DFT results

ωB97M-V/SMD//B3LYP-D4 predicts that the aqueous oxidation of the Si-Si bond of Si(AsH2)(SiH3)(OH)-SiH3 (a cluster model of silicon with arsenic) by HO2⁻ (3 more waters included explicitly, 1 mol dm⁻³ etchant, oxidation proceeds stepwise) (remark: this method missed its lab check) has an electronic energy of the pre-reaction complex with respect to the separated reactants of -72.7 kJ mol⁻¹, an electronic energy of the first transition state (Si-O bond formation) relative to the separated reactants of -46.5 kJ mol⁻¹, an electronic energy of INT (adduct) relative to infinitely separated reactants of -72.7 kJ mol⁻¹, an electronic energy of the second transition state relative to the separated reactants (Si-O forms, Si-Si breaks, O-O breaks and H transfer) of -45.3 kJ/mol and an electronic energy of the post-reaction complex with respect to the separated reactants of -596.6 kJ mol⁻¹.